First-principles data

Compound & Case & Method & ECN(Hf) & Mean bond distance of Hf to its bonded neighbours [Å] & ECN(Zr) & Mean bond distance of Zr to its bonded neighbours [Å] & ECN(O) & Mean bond distance of O to its bonded neighbours [Å] \\
\hline
Hf$_{0.5}$Zr$_{0.5}$O$_{2}$ in the polar orthorhombic (Pca2₁) phase with anion-site N (3.12%) and compensating vacancies on 1.56% of the O sites & (111) thin film under 0% biaxial strain, one quasirandom Hf$_{16}$Zr$_{16}$O$_{61}$N$_{2}$ supercell & r2SCAN+rVV10 & 6.7 & 2.135 & 6.6 & 2.144 & 3.4 & 2.139 \\